First-principles data

We ran HSE06 on rhombohedral Ni$_3$La$_2$Ge (R-3m, #166) (remark: doubtful: it relaxed to a cell whose proportions differ from the given one's by over 8%) and found that its DOS within ~0.2 eV of E$_F$ is 0.527 states/eV per atom.

When monoclinic PbMgCs$_2$Se$_3$S (Cm, #8) is calculated with HSE06, the volumetric mass density is 4.717 g cm⁻³, the ⟨d$_{NN}$⟩ is 2.816 Å, the cell parameter a is 7.111 Å, the lattice parameter b is 12.15 Å, the lattice parameter c is 7.185 Å and the β (conventional cell) is 119.6 deg.